Calculated properties

At the HISS level, Ge substituting for In near the a-Al₂O₃/a-In₃GaZn₂O₈ interface (2.3 Å from interface 1 on the amorphous In₃GaZn₂O₈ side) (remark: one site in one model; shallow levels aren't counted) shows a stable charge q between the valence and conduction band edges of a-In₃GaZn₂O₈ of 1 e. According to DFT-HSE06, W_In with added H near the a-HfO₂/a-In₃GaZn₂O₈ interface (6.6 Å from interface 1 on the amorphous In₃GaZn₂O₈ side) (remark: one site in one model; shallow levels aren't counted) has a stable charge q between the valence and conduction band edges of a-In₃GaZn₂O₈ of 4 e.